Calculated properties

Sc₃NiIr₂ intermetallic in P3̄m1; r²SCAN; average QTAIM atomic volume of Sc 9.9 Å3; average QTAIM atomic volume of Ni 17.4 Å3; average QTAIM atomic volume of Ir 25.5 Å3
Na2Cu2TeO6 in C2/m; r²SCAN; elastic constant C44 29.9 GPa; elastic constant C55 36.8 GPa; elastic constant C66 57.0 GPa; elastic constant C15 6.3 GPa; elastic constant C25 11.4 GPa; elastic constant C35 -3.9 GPa
calcium actinium molybdenum oxide (CaAcMo₂O₈) in I4̄; r2SCAN+U; net spin magnetisation including spin-orbit coupling 1.00 μB per formula unit
BaPd₃AsP in Cmcm; r²SCAN; perceptual lightness L* 71; a* -2; CIELAB yellow-blue coordinate b* 6; C*_ab 6
Sc₆MgIn intermetallic in P4/mmm; r²SCAN; g(E_F) 0.87 per eV per atom
lanthanum zirconium tantalum oxide (LaZrTa₃O₁₁) in C2; r²SCAN; mean atomic volume 13.4 Å³/atom
SrPt₂In₅ intermetallic in Immm; r²SCAN; elastic constant C11 103 GPa; elastic constant C12 59.9 GPa; elastic constant C13 38.8 GPa; elastic constant C22 132 GPa; elastic constant C23 62.9 GPa; elastic constant C33 112 GPa
rubidium thallium zinc bromide (RbTlZn₂Br₆) in C2/c; r2SCAN+rVV10; average partial charge on rubidium by Bader partitioning 0.87 e; average partial charge on thallium by Bader partitioning 0.72 e; average partial charge on zinc by Bader partitioning 0.99 e; average partial charge on bromine by Bader partitioning -0.60 e
Pu₃Zn₂₂ intermetallic in I4₁/amd; r²SCAN; orbital-resolved DOS at E_F for Pu 6d (eV⁻¹ per Pu atom) 0.62; orbital-resolved DOS at E_F for Pu 5f (eV⁻¹ per Pu atom) 1.84; orbital-resolved DOS at E_F for Zn 3d (eV⁻¹ per Zn atom) 0.007
LaSc₂Ir₂ intermetallic in I4/mmm; r²SCAN; Ir–Ir nearest-neighbor distance 2.64 Å; minimum Sc–Ir interatomic distance 2.71 Å; minimum La–Ir interatomic distance 3.32 Å
Rb3OsH7 in Fmm2; r²SCAN; occupation n_4p per Rb atom 6.0; centroid of the occupied Rb 4p PDOS (E_VBM = 0) -11.53 eV; occupation n_5d per Os atom 7.3; centroid of the occupied Os 5d PDOS (E_VBM = 0) -1.74 eV; occupation n_1s per H atom 1.3; centroid of the occupied H 1s PDOS (E_VBM = 0) -3.16 eV
ScZrRuZn in F-43m, 99Ru Mössbauer spectrum; r²SCAN; Ru Mössbauer isomer shift with respect to ruthenium metal 0.14 mm/s; Ru quadrupole interaction eQV_zz 0.00 mm/s